First-principles data

r2SCAN+U run on cubic Ce₂U₂O₇ (Fd3̄m, #227) finished: magnetization = 0.40 T
r2SCAN run on triclinic Mn₂CrSe₄ (P1, #1) finished: mean Bader charge on manganese atoms = 1.07 e, mean Bader charge on chromium atoms = 1.11 e, mean Bader charge on selenium atoms = -0.81 e
r2SCAN+U run on TlCaUCl6 (P-31c) finished: ΔH_f = -2.17 eV atom⁻¹
r2SCAN run on HfZrTa4 (F-43m) finished: CIE L* = 79, CIELAB red-green coordinate a* = -1, CIELAB b* = -5, colour coordinate C* (CIELAB) = 5
r2SCAN+rVV10 run on Rb3CuCl5 (Ibam) finished: conduction-band density-of-states effective mass = 14 m0, N_c at 300 K = 1.3e+21 cm⁻³, energy separation to the next conduction band of the same spin = 0.00 eV, spin splitting between the conduction band edges = 4.29 eV, hole mass = 4.4 m0, m*_DOS,h = 3.3 m0
r2SCAN+U run on Yb2CoRhO6 (C2/m) finished: E(VB) − E(VB−1) in the spin channel of the valence-band maximum = 0.00 eV
r2SCAN shifted to the HSE06 gap run on CaAl12O19 (P63/mmc) finished: threshold energy for direct absorption of 1 per micrometer = 6.94 eV, calculated onset–gap separation (E_onset − E_gap) = 0.55 eV, threshold energy for direct absorption of 10 per micrometer = 7.58 eV, linear absorption coefficient (direct transitions, 589 nm) = 0.00 per μm, limiting efficiency of a 0.5-micrometre-thick solar cell based on the direct absorption spectrum = 0.0 %
r2SCAN run on tetragonal Sc₂Mg₂CuAgAu₂ (P4̄m2, #115) finished: bulk modulus B = 96 GPa
r2SCAN+rVV10 run on monoclinic Rb₃Y₂NpTe₆ (C2/m, #12) finished: yttrium electric field gradient (V_zz) = 0.22 ×10²¹ V/m², EFG asymmetry parameter η at the Y site = 0.40
r2SCAN run on CsCu3Zn2V2O10Cl (C2) finished: ΔH_f = -1.77 eV atom⁻¹
r2SCAN run on Y2Sc2Sn2O (I4/mmm) finished: ρλ product along the least favorable axis = 35.1 ×10⁻¹⁶ Ω m², spin polarisation of the current = 41 %
r2SCAN+rVV10 run on tetragonal TiP₂S₈ (P4̄n2, #118) finished: ΔH_f = -0.57 eV atom⁻¹